First-principles data

crystal  space group  case  method  density of states within about 0.2 eV of the Fermi energy [states/eV per atom]
ZrTa5Ru6  P2/m  (001) surface, 20.4 Å film  HSE06 hybrid DFT  0.498